Calculated properties

| compound | space group | case | theory | remark | result |
|---|---|---|---|---|---|
| amorphous InGaZnO<sub>4</sub> with a low mass density of 4.75 g cm⁻³ | - | Ga atom (bonded to 5 O; to 4 O without the defect; 2.74 Å from the defect) at interstitial H (charge -1; as a hydroxyl; nearest metals Zn at 2.6 Å, In at 2.7 Å, Ga at 2.7 Å, Zn at 2.8 Å and Ga at 2.9 Å) | LAK on r2SCAN geometries | such values missed their lab check; a learned potential made the glass; metals trap two of the electrons, and in HSE06 such forms are almost never as stable as charge +1; includes a lasting rearrangement of the glass | nuclear quadrupole coupling constant C_Q of ⁷¹Ga -18.3 MHz |
| conversion of the ring species cyclo[CCHCH<sub>2</sub>CHCHCHCH<sub>2</sub>CH]* to cyclo[CCCH<sub>2</sub>CHCHCHCH<sub>2</sub>CH]* with release of H* onto Rh(111) | - | - | r2SCAN+rVV10//rev-vdW-DF2 | the same calculation in rev-vdW-DF2 missed its lab check; the slab's lower magnetic state isn't used | energy barrier for the surface reaction from the adsorbed initial state 0.46 eV |
| gas-phase reaction SeMe(OtBu) → SeMe + OtBu | - | - | a collision-limit estimate on PBE0-D3(BJ) | not checked against measurements | upper-limit estimate of log10(k<sub>∞</sub> / s⁻¹) at T = 200 °C -5.0; upper-limit estimate of log10(k<sub>∞</sub> / s⁻¹) at T = 300 °C -0.9; upper-limit estimate of log10(k<sub>∞</sub> / s⁻¹) at T = 400 °C 2.0 |
| bulk ScF3 | Pm-3m | etch reaction ScF3(s) + C2H6(g) → ScF2(C2H5)(g) + HF(g) | HSE06-D3(BJ)//r2SCAN+rVV10 | only r2SCAN+rVV10 has a lab check's verdict | overall ΔE per removed atom 6.19 eV |
| beta-silicon nitride | - | substitutional Ag on the Si site | r2SCAN with HSE06 band edges | - | max. stable charge state q 1 e; lowest thermodynamically stable charge state -3 e |
| AlAs (aluminum arsenide) | - | substitutional P on the Al site, electrically neutral | r2SCAN + T-matrix and Boltzmann transport | this method missed its lab check | defect concentration giving Δκ<sub>L</sub>/κ<sub>L</sub>,0 = −10% at room temperature 1.3e+18 per cm³; defect concentration giving Δκ<sub>L</sub>/κ<sub>L</sub>,0 = −50% at room temperature 2.3e+19 per cm³ |
| monoclinic hafnium oxide | - | substitutional Sn on the Hf site, charge state 0, defect concentration 1×10²⁰ cm⁻³, orientational average | r2SCAN + T-matrix and Boltzmann transport | this method missed its lab check; the host's anharmonic force constants fit less well than usual | lattice thermal conductivity reduction at room temperature 5.4 %; 1/κ<sub>defective</sub> − 1/κ<sub>pristine</sub> at room temperature 4.4 m K/kW |
| Hf (hafnium) | P6<sub>3</sub>/mmc, no. 194 | Sb on Hf's site at the I2 stacking fault on (0001) | RPBE on r2SCAN geometries | not checked against measurements | ΔE<sub>seg</sub> (site adjacent to the fault plane, nearest position, negative = segregation favored) -0.477 eV |
| ZnSe (zinc selenide) | F-43m, no. 216 | Cd on Zn's site at the coherent twin boundary on (111), rotation twin, q = 0 | PBEsol on r2SCAN geometries | not checked against measurements | ΔE<sub>seg</sub> (site adjacent to the fault plane, nearest position, negative = segregation favored) -0.013 eV |
| amorphous SiO<sub>2</sub> with 4.1 OH/nm² | - | band of the O-H stretch of hydrogen-bonded OH bonded to Si (the 2nd highest in wavenumber of 3 such; one mode per cell) at the reacting site before the step O-H* + HfCl4 → O-HfCl3* + HCl, computational cell 1.5 nm² in area | DFT-PBEsol | such values missed their lab check in r2SCAN+rVV10; one small patch, and a learned potential made the glass | wave number (harmonic) 3331 cm⁻¹ |
| gas-phase reaction Sn(NH2)(NMe2)3 → Sn(NMe2)3 + NH2 | - | - | ωB97M-V//PBE0-D3(BJ) | not checked against measurements | bond dissociation energy at 298 K (as an enthalpy) 297.1 kJ mol⁻¹; G(products) − G(reactants) at 298 K and 1 bar 250 kJ mol⁻¹; G(products) − G(reactants) at 500 K and 1 bar 218 kJ mol⁻¹; G(products) − G(reactants) at 700 K and 1 bar 185 kJ mol⁻¹ |
| 4H-silicon carbide | - | substitutional Ge on the C site, 4H phase, 1×10²⁰ defects/cm³ on C h sites, +2 charge state, spin moment 2 μ<sub>B</sub> each, excluding scattering by free carriers, isotropic average | r2SCAN + T-matrix and Boltzmann transport | this method missed its lab check on dopants that give free carriers; the defect's scattering is probably a little low; leaves out scattering by the defect's spin or reorientation; rough, as its electronic state depends on the k-points; the force constants are rough; sensitive to a small gap between the defect's levels | lattice thermal conductivity reduction at room temperature 69 %; 1/κ<sub>defective</sub> − 1/κ<sub>pristine</sub> at room temperature 5.2 m K/kW |
| freestanding (111)-oriented Hf<sub>0.5</sub>Zr<sub>0.5</sub>O<sub>2</sub> thin film 3 cation layers thick, cut from the ferroelectric orthorhombic Pca2_1 phase | - | P ∥ c, alternating Hf/Zr planes, unpassivated | r2SCAN+rVV10 | not checked against measurements; the k-mesh can miss a band edge | depth of the bulk conduction band minimum below the vacuum level of the positive polar face 2.38 eV; bulk-referenced electron affinity (negative polarization face) 3.26 eV |
| GaCl<sub>3</sub> on pristine cubic (bixbyite) In<sub>2</sub>O<sub>3</sub>(111) | - | molecular adsorption, coverage 0.56 nm⁻² | HSE06-D3//r2SCAN+rVV10 | not checked against measurements; counts from the monomer, though the vapour can be largely dimers | adsorption energy E<sub>ads</sub> (negative = exothermic) -2.98 eV |
| alpha-Al2O3 | R-3c | vacancy of O next to a vacancy of O, charge +1, spin 1/2, about Ci symmetry, nucleus: Al with 5 O at 1.84 to 1.95 Å, with the most spin, mean of 2 alike | DD-PBE0 on HSE06 geometries | the isotropic part lacks core polarization | isotropic hyperfine parameter a for ²⁷Al 138 MHz; b(²⁷Al) = (A<sub>∥</sub> − A<sub>iso</sub>)/2 11.4 MHz |
| Σ21 (4-21)[11-2] symmetric tilt grain boundary in fcc Cu | - | - | LAK + Landauer transport | the same calculation in r2SCAN missed its lab check | RA 0.108 fΩ m²; mean reflection coefficient for electrons 11.0 %; area-normalized Landauer conductance 1.017 ×10¹⁵ S/m² |
| dissociation of adsorbed Si<sub>2</sub>H<sub>6</sub> into 2 adsorbed SiH<sub>3</sub> on Mo(110) at an O precoverage of 10.7 nm⁻² | - | slab area 1.12 × 10⁻¹⁴ cm² per cell | rev-vdW-DF2 | the layer has a lower arrangement that the search missed; the layer rearranges into a higher form than its reference, and a lower one may exist | Si–Si separation in the transition state of the bond undergoing scission 3.52 angstrom; magnitude of the TS imaginary frequency with the slab atoms held fixed 172 cm⁻¹; q<sub>ads</sub>(TS), net Bader charge -0.13 e; ZPE correction to the forward barrier -0.03 eV |
| anti-post-perovskite V<sub>3</sub>PN | - | monocrystalline with (111) top facet, current flow in the plane of that facet and normal to [1-10], zero surface specularity | r2SCAN + a Boltzmann size-effect model | not checked against measurements; its bulk resistivity comes from a calculation that missed its lab check; the mean free path is too short for Boltzmann transport to be reliable | line resistivity at 295 K (5 nm CD, aspect ratio 1) 69.5 μΩ cm; line resistivity at 295 K (10 nm CD, aspect ratio 1) 60.9 μΩ cm; line resistivity at 295 K (20 nm CD, aspect ratio 1) 56.8 μΩ cm |
| gaseous YMeCl2 | - | - | PBE0-D3(BJ) | - | total dipole moment 1.31 D; HOMO energy level -7.36 eV; computed HOMO-LUMO energy gap 4.89 eV; ZPE 91.5 kJ mol⁻¹; S⦵(298 K) 370 J/(mol K); harmonic wavenumber of the most intense infrared absorption 357 cm⁻¹ |
| [Au(OH)(H<sub>2</sub>O)<sub>3</sub>]2+ = [Au(OH)<sub>2</sub>(H<sub>2</sub>O)<sub>2</sub>]+ + H+ (aqueous) | - | - | LC-ωPBE-D3(BJ)/SMD//B3LYP-D4 with no outer waters and a literature proton hydration energy | the same calculation in ωB97M-V/SMD missed its lab check; the method's mean absolute error on like measurements is 4.1 log units | −log K<sub>a</sub> at 25 °C -9.3 |
| dissociative electron attachment to gas-phase SiHBrI yielding SiBrI⁻ + H | - | - | r2SCAN-D4//ωB97X-D3(BJ) | not checked against measurements | 0 K thermochemical threshold energy 0.49 eV |
| hydrolysis of the Si–O bond in the SiO<sub>2</sub> cluster model SiF<sub>3</sub>-OSi(OH)F<sub>2</sub> by H2O in aqueous solution | - | extra explicit H2O: 3, medium: pure water, mechanism: associative | r2SCAN-D4/SMD//B3LYP-D4 | this method missed its lab check; no saddle was found, so a constrained structure stands in for it; in ωB97M-V/SMD it lies below a neighboring minimum, so is no barrier from that side | relative Gibbs energy of TS1 (Si-O formation, 25 °C, separated reactants taken as zero) 4.4 kJ mol⁻¹ |
| isolated Ir adatom on Ir(111) with 0.25 ML of Mg substituted into the surface layer | - | - | DFT-PBEsol | not checked against measurements; the added element's arrangement is assumed | E<sub>a</sub> for hopping along the fast-diffusion direction 1.385 eV; surface exchange barrier 1.184 eV |
| aqueous half-reaction [MoO2F2(H2O)2] + H⁺ + e⁻ ⇌ [MoOF2(OH)(H2O)2] | - | - | ωB97M-V/SMD//B3LYP-D4 with no outer waters | this method missed its lab check; the method's mean absolute error on like measurements is 0.49 V; a structure keeps a stray imaginary mode | standard-state reduction potential referenced to SHE 0.23 V |
| gaseous AlS⁺ | - | triplet, cation of: aluminium monosulfide | ωB97X-D3(BJ) | - | Hirshfeld charge q(Al) 0.87 e; Hirshfeld charge q(S) 0.13 e; Hirshfeld spin population ρ<sub>spin</sub>(Al) 0.82; Hirshfeld spin population ρ<sub>spin</sub>(S) 1.18 |
| the gas-phase reaction CH3NC(CH3)NCO → CH3NC(CH3)N + CO | - | - | a collision-limit estimate on r2SCAN-D4//PBE0-D3(BJ) with Lindemann falloff | not checked against measurements; a species has a lower, rearranged form; the products need a change of spin | upper bound on the rate constant as log10(k/s⁻¹), 300 °C, 100 Pa N<sub>2</sub> -10.6 |
| the reaction Co(tmeda)Cl2* + Si* → Co(tmeda)Cl* + SiCl* on Co/Si-terminated CoSi(100) precovered with 14.1 Si per nm² | - | 1.56 nm² cell, tmeda: tetramethylethylenediamine | harmonic transition-state theory on RPBE//rev-vdW-DF2 | the surface itself rearranges; an adsorbed state may be short-lived; may be too fast, as any rise to the separated fragments isn't counted | log10 of the forward rate constant in s⁻¹ at 200 °C, per site at unit coverages 7.1; log10 of the forward rate constant in s⁻¹ at 300 °C, per site at unit coverages 8.3; log10 of the forward rate constant in s⁻¹ at 400 °C, per site at unit coverages 9.1 |
| GaAs (gallium arsenide) | - | interstitial Si | r2SCAN with HSE06 band edges | a lower state may be missing; the guest may have taken a host atom's site; spin-orbit coupling matters here, and is left out | (+2/0) CTL above the VBM 0.84 eV; (+2/0) CTL below the CBM 0.51 eV |
| wurtzite BeO | P63mc | vacancy of O, charge -2, atom: O with 3 Be at 1.54 to 1.60 Å, 2.9 Å from the defect | r2SCAN ΔSCF | such values missed their lab check | O 1s core-level shift (CLS) referenced to the ideal bulk crystal -2.75 eV; O 1s initial-state CLS vs. defect-free bulk -2.45 eV; final-state contribution to the O 1s core-level shift relative to the perfect crystal -0.30 eV |
| the reaction CH2CHC* → CHCHC* + H* on Si-terminated NiSi2(111) | - | - | harmonic transition-state theory on RPBE//rev-vdW-DF2 | - | lg(k<sub>fwd</sub>/s⁻¹) at 200 °C -1.2; lg(k<sub>fwd</sub>/s⁻¹) at 300 °C 1.3; lg(k<sub>fwd</sub>/s⁻¹) at 400 °C 3.1; log10 of the reverse reaction rate per site in s⁻¹ at unit coverages and 300 °C 1.7 |
| bimolecular oxidative-addition reaction between Co(CO)<sub>2</sub>(NO)(g) and HCl(g) producing CoHCl(CO)<sub>2</sub>(NO)(g) | - | - | PW6B95-D3(BJ)//ωB97X-D3(BJ) | the same calculation in ωB97M-V missed its lab check on activation energies; spin-contaminated | enthalpy of activation at 298 K (singlet pathway, from separated reactants) 22.2 kJ mol⁻¹ |
| Si-terminated ZrSi<sub>2</sub>(021) with one Zr atom 4.6 Å below the surface replaced by I | - | axes c < a < b, I relaxes off the site | r2SCAN+rVV10 on rescaled rev-vdW-DF2 geometries | the same calculation in rev-vdW-DF2 missed its lab check on pure metals; a host atom moved far off its site | ΔE for host + HI(g) → host with I replacing one Zr + ½ H<sub>2</sub>(g) + Zr(s) 6.02 eV |